Q: What does PBEsol give for the (110) surface of B2 ScZn [Pm-3m] (11.7 Å film)?
A: The surface energy is 1.45 J/m².

Q: What does r2SCAN+SOC give for a (11-20)-oriented surface of FrCrSe2 [R3m, No. 160] (7.7 Å thin film)?
A: The surface energy is 0.28 J/m².